Calculated properties

r2SCAN+rVV10 predicts that Sn₂InTe₃ [P3̄m1, trigonal] has a ΔH_f of -0.31 eV per atom. r2SCAN+rVV10 gives In₃PTe₃ [R3m, rhombohedral] a shear elastic modulus of 18 GPa and an elastic modulus of 46 GPa. r2SCAN+rVV10 predicts that Os₂Hf [I4₁/amd, tetragonal] has a volumetric mass density of 19.44 g/cc, a formation energy with respect to competing phases of 352 meV atom⁻¹, an E_coh of 8.12 eV per atom and an electronic density of states at the Fermi level N(E_F) of 0.95 per eV per atom. r2SCAN+U gives Cu3Mo2O9 [P-1] a ΔH_f of -1.45 eV per atom. HSE06 gives BiMnBaF [P4/nmm, tetragonal] a calculated energy band gap of 1.41 eV. perturbation theory (r2SCAN) predicts that silicon (temperature: 600, bands: hse06, carriers: holes, doping: 19) has an ε_∞ used in AMSET of 11.7. r2SCAN, of the electrons alone, at long wavelengths gives ordered Ga₀.₅Al₀.₅Te [P6̄m2, hexagonal] a birefringence Δn of 0.393 and an index of refraction (n) of 2.792. r2SCAN+U with the gap of HSE06, with independent particles gives gadolinium bromotungstate [P1̄, triclinic] a 248 nm k value of the film of 0.14 and a film refractive index at 248 nm of 2.38. HSE06 gives SrCrTeO6 [P312] a calculated energy band gap of 2.92 eV. r2SCAN, quasi-harmonic to first order gives ordered TiSn₀.₁₂₅Si₀.₈₇₅ [P1̄, triclinic] a r²SCAN orientation-averaged coefficient of linear thermal expansion at 300 K of 8.6 ppm/°C, a mean α_L (r²SCAN, 300–1000 K) of 9.7 ppm/°C, a Grüneisen γ (300 K, r²SCAN) of 1.56 and an isochoric temperature derivative of pressure at 300 K from r2SCAN of 3.63 MPa/K. r2SCAN predicts that Au₃Zr₅ [P4/mmm, tetragonal] has a volumetric mass density of 10.43 g/cc, a formation energy with respect to competing phases of 25 meV atom⁻¹, an E_coh of 5.28 eV per atom and an electronic density of states at the Fermi level N(E_F) of 0.62 per eV per atom. r2SCAN gives AlCo₃Fe₂ [P3̄m1, trigonal] a second-highest principal plasma energy divided by the highest of 1, a solar absorptance α_s (flat surface) of 41 %, a light transmittance τ_v of a layer of thickness 10 nm under daylight illumination of 20 %, a −ε_1/ε_2 at 633 nm of 0.23, a reflectance at 633 nm of 62 % and a polarization-dependent reflectance difference (633 nm) of 6 points. HSE06+D3 gives tin disulfide [Fdd2, orthorhombic] a cell volume per atom of 29.1 Å³/atom. r2SCAN gives the (201) surface of Mn2Ni5Ge [Pbam] a surface energy γ of 1.84 J/m2. r2SCAN gives GaMoGe [P3₂12, trigonal] a minimum Grüneisen parameter of zone-center modes above 50 cm⁻¹ of 0.46, a Grüneisen parameter γ of the highest Γ-point mode of 1.73, a frequency shift per unit pressure of the highest Gamma-point phonon of 2.68 cm⁻¹ per GPa, a highest zone-centre vibrational wavenumber excluding the longitudinal-optical (LO) shift of 268 cm^-1, a dω/dP of the highest Raman-active mode of 2.55 cm⁻¹ per GPa and a bulk modulus under hydrostatic pressure of 173 GPa. r2SCAN gives AlCuFe [P4/nmm, tetragonal] a volumetric mass density of 6.59 g/cc, a formation energy with respect to competing phases of 27 meV atom⁻¹, an E_coh of 4.26 eV per atom and an electronic density of states at the Fermi level N(E_F) of 0.45 per eV per atom.